1T-SnS$_2$, two-dimensional crystal, 1-layer-thick film | DFT (LDA) | IP: 6.9 eV; vs experimental value: SnS2 (P-3m1): ionisation energy 6.44 eV (single crystal, 300 K, slight surface contamination, possible band bending, XPS)
NaScZn$_4$N$_4$(100) surface in P2/m, 5.8 Å thick layer | DFT-PBEsol | IP: 3.8 eV
2H-WSSe in P6$_3$mc, two-dimensional crystal, 2 monolayers | DFT (LDA) (remark: doubtful) | IP: 4.6 eV
NaBiSSe(11$\bar{2}$0) surface in R3m, 8.2 Å thick layer | DFT-PBEsol | IP: 4.8 eV
ordered Ga$_{0.5}$Al$_{0.5}$N(110) surface in P4/mmm, 10.3 Å thick layer | PBE0@PBE | IP: 5.5 eV
zinc-blende GaN(110) surface in F$\bar{4}$3m, 7.9 Å thick layer | PBEsol+D3 | IP: 5.8 eV; vs experimental value: GaN (P63mc): ionisation energy 7.5 eV (p-type; sum of electron affinity and band gap)
CdSiP$_2$(11$\bar{2}$0) surface in R3m, 3.9 Å thick layer | revPBE | IP: 5.5 eV
HfSnO$_4$(010) surface in Pnc2, 7.3 Å thick layer | DFT-PBE | IP: 7.6 eV
InSb, thin (110)-oriented layer, ~9 Å thick | DFT-r2SCAN | IP: 4.8 eV
Bi$_2$Te$_3$ in R$\bar{3}$m, two-dimensional crystal, 3 monolayers | PBE+D3(BJ) | IP: 4.9 eV; vs experimental value: Bi2Te3 (R-3m): ionisation energy 5.3 eV (photoemission threshold)
ordered Sn$_{0.5}$Ge$_{0.5}$S$_2$ in I4$_1$/a, two-dimensional crystal, 3 monolayers | DFT (LDA) | IP: 5.9 eV
rutile HfO$_2$(100) surface, 12.0 Å thick layer | DFT-PBEsol | IP: 7.7 eV